DFT results

According to HSE06+BSE, beta-Zn2P2O7 in C2/m has a binding energy of the first direct exciton of 0.957 eV and a refractive index n at 589 nm with electron-hole interaction of 1.780.
At the r2SCAN+D3(BJ)-ATM level, CdMgS2 in Pmn21, No. 31 (under uniaxial strain of -1.2% in the [001] direction) shows a frequency of the lowest Γ-point optical mode (negative values denote imaginary frequencies) of 50.12 1/cm, a mean electronic dielectric constant ε∞ of 4.517 and a long-wavelength index of refraction (isotropic average) of 2.125.
At the GGA-PBEsol level, TiNbF6 in Fm-3m, No. 225 shows a Poisson's ratio (Hill) of 0.357.
According to SevenNet-l3i5 (machine-learned potential), Mn5NiSn2N2 in I4/mmm has a θD from elastic constants of 414.2 K.